Simulation summary

the reaction Rh(acac)(cod)* + O* → Rh(cod)* + CH3C(O)2CHC(CH3)O* on Rh(111) precovered with 7.6 O per nm², 1.57 nm² cell, acac: acetylacetonate, cod: 1,5-cyclooctadiene by optB88-vdW//rev-vdW-DF2 (remark: the same calculation in rev-vdW-DF2 missed its lab check on clean surfaces' barriers; the layer rearranges into a higher form than its reference, and a lower one may exist; the layer has a lower arrangement that the search missed; the barrier may be too high, as the path starts above the reactants' lowest state; the search may have missed a lower arrangement of the layer; the barrier may be too low, as DFT didn't follow the whole path; DFT didn't follow the whole path) → transition-state energy relative to the separately adsorbed reactants 1.78 eV